Simulation summary

| crystal | space group | method | remark | result | experimental value |
|---|---|---|---|---|---|
| Br2 F1 Rb1 | P-6m2 | DD-r2SCANH with spin-orbit coupling | - | DD-r2SCANH minimum direct gap minus fundamental gap 0.00 eV | - |
| NiSi2 on Si, type B, Pt first, 1/3 Al in plane 1, doped to 3 × 10²⁰ cm⁻³ | - | VASP (PBE) | - | Schottky barrier to the conduction band 0.553 eV; Fermi level depth in the slab's bands 0.00 eV; log10 of the p-type specific contact resistivity -9.14 Ω cm² | - |
| Pt2 Zn1(1 0 3) | I4/mmm | PBE | - | surface formation energy 1.33 J/m^2 | - |
| wurtzite zinc telluride | - | r2SCAN+D4 | - | E_form -0.55 eV per atom | ZnTe (F-43m): formation enthalpy = -28.1 kcal/mol (298 K) |
| Ba1 P1 | Fm-3m | r2SCAN+rVV10 | - | mass density 3.96 g/cm^3; energy above the convex hull of competing phases 450 meV atom⁻¹; energy of cohesion 3.68 eV per atom; total DOS at the Fermi energy 1.45 per eV per atom | - |
| Tb5Al4C6H2 | R3m | r²SCAN | - | mass density 6.98 g/cm^3; energy above the convex hull of competing phases 10 meV atom⁻¹; total DOS at the Fermi energy 0.19 per eV per atom | - |
| C-containing Σ = 5 (210) CSL boundary in Mo | - | PBE | - | specific grain-boundary energy 0.161 J/m^2; E_seg of the least bound solute -2.61 eV; grain-boundary expansion eGB 0.402 Å | - |
| C14 Laves phase YRe2(0001) | - | PBE | - | E_vac − EF 2.71 eV | - |
| Pd2 Sr2 Tl1(0 0 1) | Immm | r²SCAN | - | E_vac − EF 2.11 eV | - |
| lithium tungstate-I | - | r²SCAN | - | energy gain on self-trapping of an excess electron 1.08 eV; self-trapped electron level depth 2.42 eV; W-site electron polaron level below the conduction band edge 2.42 eV | - |
| Al2 Ga2 S5 Se1 | Cm | optB86b-vdW | - | atomic volume 19.4 Å^3/atom | - |
| I1 Os2 Y2 | P-6m2 | r²SCAN | - | atomic volume 26.8 Å^3/atom | - |
| GaSb doped to 10^18.6 cm⁻³ with zinc, grown at 675 °C in 10^−3 bar of hydrogen with the anion chemical potential a fraction 0.85 of the way from the anion-poor to the anion-rich limit, and subsequently annealed at 400 °C | - | VASP (PBEsol with hybrid band edges) | in holes, at the solubility limit | base-10 logarithm of the doping limit per cm³ 20.42 | - |
| F2 Te1 Th1(0 1 1) | Pmmn | HSE06, with the vacuum from r2SCAN+rVV10 | - | ionisation energy calculated with HSE06 5.20 eV; EA (HSE06) 3.08 eV | - |
| LiLaSb | F-43m | r²SCAN | - | energy above the convex hull of competing phases 213 meV atom⁻¹; total DOS at the Fermi energy 0.48 per eV per atom | - |
| N2 Na1 V1 | Pna21 | r²SCAN | - | mass density 3.13 g/cm^3; energy above the convex hull of competing phases -63 meV atom⁻¹; energy of cohesion 4.75 eV per atom | - |